Calculated properties

| formula | case | method | remark | log10 of the high-pressure-limit rate constant (cm³ molecule⁻¹ s⁻¹) at 100 °C | log10 of the high-pressure-limit rate constant (cm³ molecule⁻¹ s⁻¹) at 200 °C | log10 of the high-pressure-limit rate constant (cm³ molecule⁻¹ s⁻¹) at 300 °C | log10 of the high-pressure-limit rate constant (cm³ molecule⁻¹ s⁻¹) at 400 °C |
|---|---|---|---|---|---|---|---|
| protolytic elimination of CH4 from Al(CH3)2(OH) + H2O to form Al(CH3)(OH)2 in the gas phase | - | transition-state theory with Eckart tunneling on r2SCAN-D4//ωB97X-D3(BJ) | the same calculation in ωB97M-V missed its lab check on rates; overstated, as the saddle lies below the reactants | -10.5 | -11.1 | -11.5 | -11.7 |
| the gas-phase abstraction Mo((CH3)3CN)2Cl2 + SiH3 → Mo((CH3)3CN)2Cl + SiH3Cl | - | transition-state theory with Eckart tunneling on ωB97M-V//ωB97X-D3(BJ) | not checked against measurements; overstated, as the saddle lies below the reactants | -9.4 | -9.6 | -10.2 | -10.6 |
| the gas-phase protolysis Al(CH3)F2 + HF → AlF3 + CH4 | - | transition-state theory with Eckart tunneling on ωB97M-V//ωB97X-D3(BJ) | this method missed its lab check on rates; overstated, as the saddle lies below the reactants | -10.7 | -11.2 | -11.5 | -11.6 |
| formation of Pt(N(CH3)2)(CH3)(CO)2 and SiH3CH3 from Pt(CH3)2(CO)2 and SiH3N(CH3)2 by gas-phase ligand exchange | - | transition-state theory with Eckart tunneling on PBE0-D3(BJ)//ωB97X-D3(BJ) | not checked against measurements | -42.8 | -37.4 | -33.8 | -31.3 |
| the gas-phase ligand exchange GaF3 + SiCl(CH3)3 → GaClF2 + SiF(CH3)3 | - | transition-state theory with Eckart tunneling on PW6B95-D3(BJ)//ωB97X-D3(BJ) | not checked against measurements; overstated, as the saddle lies below the reactants | -10.5 | -11.3 | -11.9 | -12.2 |
| the gas-phase protolysis GeH(OCH3)3 + CH3OH → Ge(OCH3)4 + H2 | - | transition-state theory with Eckart tunneling on r2SCAN-D4//ωB97X-D3(BJ) | the same calculation in ωB97M-V missed its lab check on rates | -30.6 | -27.4 | -25.2 | -23.7 |
| gas-phase reaction of the precursor Ir(hfac)(CO)2 with the co-reactant SiH2Cl2, giving IrH(SiHCl2)(hfac)(CO)2 by oxidative addition | hfac: hexafluoroacetylacetonate | transition-state theory with Eckart tunneling on r2SCAN-D4//ωB97X-D3(BJ) | the same calculation in ωB97M-V missed its lab check on rates; may be far slower at low pressure | -21.8 | -20.4 | -19.5 | -18.9 |
| protolytic elimination of CH3OH from HfH2(CH3O)2 + H2 to form HfH3(CH3O) in the gas phase | - | transition-state theory with Eckart tunneling on CCSD(T)//ωB97X-D3(BJ) | the same calculation in ωB97M-V missed its lab check on rates; in ωB97M-V at 300 °C it's limited by the products' separation, so only an upper bound; its basis overbinds saddles with such heavy atoms, so the barrier is probably too low | -36.7 | -30.6 | -26.7 | -24.2 |
| protolytic elimination of HF from IrF5I + HI to form IrF4I2 in the gas phase | - | transition-state theory with Eckart tunneling on PBE0-D3(BJ)//ωB97X-D3(BJ) | the same calculation in ωB97M-V missed its lab check on rates; overstated, as the saddle lies below the reactants; another path may be far faster; strong spin-orbit coupling is left out | -14.3 | -14.0 | -13.7 | -13.6 |
| the gas-phase ligand exchange SiH2I2 + SiCl4 → SiHClI2 + SiHCl3 | - | transition-state theory with Eckart tunneling on PBE0-D3(BJ)//ωB97X-D3(BJ) | not checked against measurements | -37.7 | -33.0 | -29.9 | -27.8 |
| bimolecular gas-phase exchange MoF5 + SiCl4 → MoClF4 + SiCl3F | - | transition-state theory with Eckart tunneling on PBE0-D3(BJ)//ωB97X-D3(BJ) | not checked against measurements | -20.4 | -19.3 | -18.5 | -18.0 |
| the gas-phase protolysis SiBr4 + CH3C(O)OH → SiBr3OC(CH3)(O) + HBr | - | transition-state theory with Eckart tunneling on PW6B95-D3(BJ)//ωB97X-D3(BJ) | the same calculation in ωB97M-V missed its lab check on rates; part of the path wasn't followed, so the barrier may be higher | -23.3 | -21.6 | -20.4 | -19.6 |
| gas-phase reaction Ru(cyclo[CHCHCHCHN])(EtCp) + Si(OH)3(Si(OH)3) → Ru(cyclo[CHCHCHCHN])(Si(OH)3) + Si(OH)3(cyclo[C(CH2CH3)CHCHCHCH]) | second reactant: a molecular model of an oxygen vacancy, which is an Si-Si bond; surface modeled: silica | transition-state theory with Eckart tunneling on ωB97M-V//ωB97X-D3(BJ) | not checked against measurements; in ωB97M-V at 300 °C it's limited by the products' separation, so only an upper bound; the new group bends back onto the metal, which a surface may not allow | -48.2 | -39.8 | -34.3 | -30.5 |
| bimolecular gas-phase exchange NbI5 + SiH2Cl2 → NbHI4 + SiHCl2I | - | transition-state theory with Eckart tunneling on ωB97M-V//ωB97X-D3(BJ) | not checked against measurements | -24.7 | -22.8 | -21.6 | -20.7 |
| gas-phase protolysis NbH3Cp2 + HCOOH → NbH3(HCOO)Cp + CpH | - | transition-state theory with Eckart tunneling on PBE0-D3(BJ)//ωB97X-D3(BJ) | the same calculation in ωB97M-V missed its lab check on rates; part of the path wasn't followed, so the barrier may be higher | -35.1 | -30.6 | -27.7 | -25.6 |
| bimolecular gas-phase exchange SiHCl3 + In(CH3)3 → SiHCl2CH3 + In(CH3)2Cl | - | transition-state theory with Eckart tunneling on ωB97M-V//ωB97X-D3(BJ) | not checked against measurements | -27.0 | -24.6 | -23.0 | -21.9 |